DFT results

hexagonal Ba2Pd6As3 (P-62m) by r²SCAN → free-carrier plasma frequency 2.44 eV, square root of the mean-square Fermi velocity 4.47 ×10⁵ m/s, ρλ 38.5 ×10⁻¹⁶ Ω m², ωp,min 2.31 eV, plasma frequency along the direction where it is highest 2.68 eV, resistivity–mean free path product along the best axis 27.6 ×10⁻¹⁶ Ω m²
Dy2Au2In (P4/mbm) by r²SCAN → elastic constant C11 130 GPa, elastic constant C12 75.9 GPa, elastic constant C13 75.1 GPa, elastic constant C33 116 GPa, elastic constant C44 46.3 GPa, elastic constant C66 40.6 GPa